{"formula": "InAu2Ti2", "sg": "P4/mbm, No. 127", "xc": "r2SCAN meta-GGA", "magnitude of the In quadrupole coupling constant [MHz]": 80.5, "max. NQR freq. (In) [MHz]": 13.4}
{"formula": "In2Au4Ag3", "sg": "C2/m, No. 12", "xc": "r2SCAN meta-GGA", "G-modulus [GPa]": 19.2, "modulus of elasticity [GPa]": 54.6, "transverse contraction ratio": 0.42, "D_calc [g/cm^3]": 13.6, "bulk modulus (K) [GPa]": 112, "universal anisotropy index (5G_V/GR + KV/KR − 6)": 2.4}
{"formula": "Ag2HF3", "sg": "P-1, No. 2", "xc": "r2SCAN meta-GGA", "E_above_hull [meV per atom]": 38, "cohesive energy [eV/atom]": 3.10, "D_calc [g/cm^3]": 6.02}
{"formula": "Fe2PbCl8", "sg": "C2/m, No. 12", "xc": "r²SCAN+U+rVV10", "net spin moment [μB per atom]": 0.00}